Simulation summary

According to HSE06, a P substitutional on O (P$_{\mathrm{O}}$) in β-gallium oxide (C2/m) (charge 0, spin 1/2, on the O site with 3 Ga at a mean 1.91 Å, about Cs symmetry, nucleus: O with 3 Ga at 1.84 to 1.96 Å, 3.16 Å from the atom with the most spin, mean of 2 alike) (remark: this charge is never the stable one) has an oxygen-17 hyperfine interaction tensor eigenvalue closest to zero of -14.2 MHz, a ¹⁷O A-tensor eigenvalue of intermediate magnitude of -14.3 MHz, an oxygen-17 hyperfine interaction tensor eigenvalue farthest from zero of -26.0 MHz and a core spin-polarisation contribution to A$_{iso}$(¹⁷O) of 2.83 MHz.
According to r²SCAN, an added hydrogen atom in amorphous Ni$_{50}$Zr$_{50}$ (in one cell, at the highest saddle of the easiest endless path, with nearby atoms Ni 1.65, Zr 2.06, Zr 2.08, Zr 2.14 Å away) (remark: a learned potential made the glass; no mode is imaginary here, as the unstable one also moves the host) has a lowest of the three H vibrational frequencies with host atoms fixed of 538 cm-1, a H local vibrational mode (LVM) frequency (middle of three, fixed host) of 1161 cm-1 and a ν$_{max}$ of the three H modes (host fixed) of 1371 cm-1.